Calculations on Fe₂Ni₃Pt₅ in C2/m (uniaxially strained by -2% along [010]) with PBEsol yield a magnetic moment of 0.9 μB/atom.